Si7C2Ge5 (space group C2), neutral C-on-Ge antisite (site 3 of 3), 56-atom cell, from the pure elements; vdW-DF2 (remark: doubtful: it includes the strain energy of another functional's geometry); formation energy: 0.50 eV
CdIn2GeO6 (space group R3), neutral H interstitial defect, 40-atom cell, from the pure elements; DFT-PBEsol; formation energy: 0.39 eV
Ag8As (space group I4/mmm); DFT-r2SCAN; a-axis length: 8.707 angstrom; c-axis length: 4.147 angstrom
CaY2Pd (space group P4/mmm), neutral vacant Pd site, 32-atom cell; optB88-vdW; DOS near E_F (about ±0.4 eV): 1.200 states/eV per atom
Hf2FeSi2 (space group C2/m), neutral He interstitial defect, 30-atom cell, from the pure elements; DFT-PBEsol; formation energy: 2.88 eV
(110)-oriented ScPtAgZn surface (space group F-43m), 11.3 Å film; DFT-HSE06 (remark: doubtful: it includes the strain energy of another functional's geometry); surface formation energy: 1.06 J m-2
(100)-oriented TiRh5 surface (space group Cmmm), 7.6 Å film; DFT-r2SCAN; average nearest-neighbor distance ⟨d_NN⟩: 2.587 angstrom; film thickness t from the outermost nuclear positions: 5.639 angstrom; shortest interatomic distance: 2.534 angstrom
(100)-oriented GaAlAs2 surface (space group Imm2), 3.7 Å film; DFT-HSE06; calculated band gap: 0.00 eV